## polar orthorhombic (Pca21) HfO2 with Be on 3.12% of the cation sites and compensating vacancies on 1.56% of the O sites, (111) film, -2% biaxial strain, Hf31BeO63 SQS cell, homogeneous polarization switching via Pbcm with O crossing the cation planes
r2SCAN meta-GGA results
remark: the same calculation in r2SCAN+rVV10 missed its lab check; real films switch at far lower fields
forward intrinsic coercive field (maximum-slope estimate from the switching path): 23.9 MV/cm
backward intrinsic coercive field (maximum-slope estimate from the switching path): 18.2 MV/cm